Computed values

[r2SCAN on r2SCAN+rVV10 geometries] CH3-terminated amorphous SiO2 (4.1 Si-CH3 nm⁻²), reacted MeCHO (turned into C3H7O (with CH3 from the slab, on Si)), adsorbed at a surface density of 0.69 × 10¹⁴ per cm² (remark: one small patch, and a learned potential made the glass; other products may be lower): vacuum level (VL) shift due to the adsorbate, referenced to the adsorbate-free surface = 0.15 eV